First-principles data

formula	space group	case	method	formation energy [eV per atom]	lab value
NaTh<sub>2</sub>Te<sub>6</sub>	Immm	-	r2SCAN+rVV10	-1.22	-
LiAuS<sub>2</sub>	P4<sub>2</sub>/mmc	-	r²SCAN	-0.58	-
LaAuSn	F-43m	spin-unpolarized	r²SCAN	-0.95	-
Cu<sub>2</sub>(AsO<sub>4</sub>)Br	P2<sub>1</sub>/m	-	r2SCAN+rVV10	-0.93	-
F<sub>6</sub>NOSb	#146	-	r²SCAN	-1.86	-
LaGdO<sub>3</sub>	P3m1	-	r²SCAN	-3.67	-
CsAgCl<sub>3</sub>	Pm-3m	-	r2SCAN+rVV10	-1.41	-
SrMg<sub>5</sub>N<sub>4</sub>	R3m	-	r²SCAN	-0.81	-
Rh<sub>3</sub>Pd<sub>3</sub>SbAs<sub>2</sub>	P-62m	-	r²SCAN	-0.45	-
Hf<sub>2</sub>CN	I4<sub>1</sub>/amd	-	r²SCAN	-1.57	-
gamma-GaSe	R3m	-	r²SCAN	-0.69	GaSe (phase not stated): formation enthalpy -38.5 kcal/mol (298 K)
Ca<sub>5</sub>Mn<sub>4</sub>O<sub>10</sub>	P-1	-	r2SCAN+U	-2.61	-
Cs3LiPb4	Cmcm	-	r²SCAN	-0.35	-
Ag<sub>2</sub>AcBS<sub>4</sub>	I-42m	-	r²SCAN	-1.02	-
VCrRh<sub>6</sub>	P4/mmm	-	r²SCAN	-0.27	-
BaCu2S2	I4/mmm	-	r²SCAN	-1.12	-
ThU<sub>3</sub>N<sub>4</sub>	P4/mmm	-	r²SCAN	-1.53	-
NaGaCr<sub>2</sub>O<sub>8</sub>	C2/m	-	r²SCAN	-1.93	-
ZrSeS	P3m1	-	r2SCAN+D4	-1.69	-
AlSbTe	Cc	-	r2SCANh	-0.33	-
MgP<sub>4</sub>	C2/c	-	r2SCAN+rVV10	-0.33	-
TaOI<sub>2</sub>	C2/m	-	r2SCAN+rVV10	-1.47	-
Sr3CrO5	I4/mcm	-	GGA-PBE	-2.54	-
Be<sub>3</sub>P<sub>2</sub>	I-42d	spin-unpolarized	r²SCAN	-0.33	-